When interstitial hydrogen near the interface between amorphous Al2O3 and bixbyite In2O3(001) (2.6 Å into the bixbyite In2O3 from interface 2, bonded to 1 O at charge +1, bonded to 1 In at charge -1) is calculated with hybrid DFT (HSE06) (remark: one site in one model; one charge is only metastable; this method missed its lab check), the +1/0 transition level above the VBM of bixbyite In2O3 is 5.43 eV, the transition level below conduction band of bixbyite In2O3 (+1/0) is -2.83 eV, the defect level (+1/0) above E_V of a-Al2O3 is 4.99 eV, the depth of the (+1/0) defect level below the conduction band edge of amorphous Al2O3 is 0.45 eV, the +1/-1 transition level above the VBM of bixbyite In2O3 is 3.80 eV and the transition level below conduction band of bixbyite In2O3 (+1/-1) is -1.20 eV.